| crystal | functional | result |
|---|---|---|
| Si(111) surface with 2/3 ML Cl and 1/3 ML NC | PBEsol | grafting energy (ΔE_graft) -0.523 eV per site |
| C-terminated 3C-SiC(111) covered with 1/3 ML each of As, CN and NC at +1.5% strain | PBEsol | grafting energy (ΔE_graft) 0.348 eV per site |
| Br/Cl co-terminated 3C-SiC(111) (Si face, θ_Br = 2/3, θ_Cl = 1/3) | VASP (PBE) | grafting energy (ΔE_graft) 0.182 eV per site; ionization potential 6.33 eV; χ 4.98 eV |
| ⅔ F + ⅓ H on diamond (111) at −3% strain | VASP (PBE) | grafting energy (ΔE_graft) 0.750 eV per site |
| Si(111) terminated with 2/3 H and 1/3 SH under −1.9% strain | PBEsol | grafting energy (ΔE_graft) -0.149 eV per site |
| F/Si(111) | VASP (PBE) | grafting energy (ΔE_graft) -0.843 eV per site |
| (111) silicon face of cubic (3C) SiC with a mixed 2:1 CN/CH3 termination | VASP (PBE) | grafting energy (ΔE_graft) 0.455 eV per site; ionization potential 8.97 eV; χ 7.62 eV |
| F/Ge(111) | PBEsol | grafting energy (ΔE_graft) -0.130 eV per site |